DFT results

Q: What does vdW-DF3-opt2 give for a (11-20) film of Ag3Al (about 9 Å thick, with Au for the outermost Ag)?
A: The density of electronic states g(E) within roughly 0.2 eV on either side of the Fermi level is 0.309 states/eV per atom.

Q: What does r²SCAN+SOC give for Cl at the Te position (ClTe) (site 2 of 2) in Ta$_{2}$MoSe$_{4}$Te$_{2}$ (P3m1, no. 156) (1 of 8 replaced) (remark: doubtful: it includes the strain energy of another functional's geometry)?
A: The substitution energy E$_{sub}$ is -0.56 eV.

Q: What does HSE06 give for V substituting for Ta in TaNi3 (P63/mmc) (1 in 6)?
A: The density of electronic states g(E) within roughly 0.4 eV on either side of the Fermi level is 0.321 states/eV per atom.

Task: estimate the PBEsol result for Be$_{2}$Ge$_{2}$PSb$_{3}$ (C2, no. 5).
Answer: elastic Debye temperature θ$_{D}$ 332.5 K

Q: What does r²SCAN give for Ni substituting for B in Ca2BN2F (Pnma) (1 in 8)?
A: The substitution energy E$_{sub}$ is 5.03 eV.

Q: What does r²SCAN give for Y9Zn2Ga (Cmmm)?
A: The mean bond length at the Ga site for 8-fold coordination is 3.079 Å.

Task: estimate the vdW-DF-C09 result for Ni$_{3}$In(100) (I4/mmm, no. 139) (film thickness 7.5 Å) (remark: doubtful: it includes the strain energy of another functional's geometry).
Answer: surface energy 2.21 J m⁻²

Task: estimate the HSE06 result for MgTl$_{2}$SiTe$_{4}$ (I$\bar{4}$2m, no. 121).
Answer: computed widest band gap in the vicinity of the Fermi level 0.907 eV and computed HOMO-LUMO gap 0.907 eV

Task: estimate the r²SCAN result for the (101) surface of MgSc4Al5 (P4/mmm) (12.5 Å film).
Answer: mean distance to the closest neighbouring atom 2.889 Å, film thickness (nucleus to nucleus) 12.20 Å and shortest interatomic distance d$_{min}$ 2.789 Å

Q: What does TM give for Sc at the vanadium position (Sc$_{V}$) (3-fold site) in Ba$_{3}$V$_{2}$O$_{3}$S$_{4}$ (P6$_{3}$, no. 173) (1 of 4 replaced)?
A: The density of electronic states g(E) within roughly 0.4 eV on either side of the Fermi level is 0.189 states/eV per atom, the DOS spin polarization near E$_{F}$ is 69.27 %, the total spin magnetic moment of the cell is 1.708 μB and the maximum spin magnetic moment on a single atom is 0.968 μB.

Task: estimate the r²SCAN result for a neutral Zn vacancy (site 4 of 7) in CaPdZn11 (P-1) (26-atom cell).
Answer: density of electronic states g(E) within roughly 0.4 eV on either side of the Fermi level 0.324 states/eV per atom

Task: estimate the LDA result for Ta$_{2}$NbW$_{6}$Al$_{3}$ (Immm, no. 71).
Answer: density of electronic states g(E) within roughly 0.4 eV on either side of the Fermi level 0.899 states/eV per atom

Q: What does r²SCAN give for Hf$_{2}$PSe(11$\bar{2}$0) (R3m, no. 160) (film thickness 3.6 Å)?
A: The electron work function is 4.17 eV.

Q: What does SOGGA give for Nb$_{8}$Cu$_{3}$NiAl$_{12}$ (R$\bar{3}$m, no. 166) (remark: doubtful: it includes the strain energy of another functional's geometry)?
A: The formation enthalpy is -0.44 eV per atom.

Task: estimate the r²SCAN result for neutral antisite As on the Fe sublattice (AsFe) in FeZrAs$_{2}$ (P4/nmm, no. 129) (supercell size: 32 atoms, reference: pure elements).
Answer: defect formation energy 2.76 eV

Task: estimate the optB88-vdW result for the (010) surface of Ge3SiC (Cm) (5.5 Å film).
Answer: computed electronic band gap 0.37 eV

Task: estimate the optPBE-vdW result for Sr$_{4}$In$_{2}$Au$_{6}$Sn$_{3}$Ge$_{5}$ (Fmm2, no. 42).
Answer: formation enthalpy -0.48 eV per atom

Q: What does r²SCAN give for the (001) surface of La3PSe2 (Immm) (19.2 Å film)?
A: The density of electronic states g(E) within roughly 0.2 eV on either side of the Fermi level is 0.450 states/eV per atom.

Task: estimate the r²SCAN result for Ni substituting for Cu in SrYCuSeTe2 (Cmcm) (1 in 6).
Answer: substitution energy E$_{sub}$ 0.57 eV

Task: estimate the PBEsol result for a neutral Sn vacancy (site 2 of 2) in GeSiCSn (Pm) (32-atom cell, from the pure elements).
Answer: defect formation energy 0.46 eV

Q: What does PET-MAD-S 1.6 (machine-learned potential) give for CsMgBi(100) (P4/nmm, no. 129) (film thickness 12.5 Å)?
A: The surface energy is 0.37 J m⁻².

Task: estimate the r²SCAN+SOC result for Ta at the Ca position (TaCa) in CaIrAl$_{4}$Si$_{2}$ (P4/mmm, no. 123) (1 of 4 replaced).
Answer: substitution energy E$_{sub}$ 4.46 eV

Task: estimate the PBEsol result for neutral antisite P on the Au sublattice (PAu) in SrAuP (I$\bar{4}$m2, no. 119) (supercell size: 30 atoms, reference: pure elements).
Answer: defect formation energy 0.58 eV

Q: What does r²SCAN give for a neutral P vacancy (next to 6 Co and 3 Sc) in ScCoP (P31m) (27-atom cell, from the pure elements)?
A: The defect formation energy is 2.71 eV.